compound & space group & functional & remark & enthalpy of mixing ΔH_mix from the C2/m end members Au4Ag2Cd3 and Au4Ag2Sn3 [meV per atom] \\
\hline
monoclinic Au4Ag2Cd2Sn & #12 & HSE06 hybrid DFT & doubtful: the cell and its end members may not have kept one structure & 10.80 \\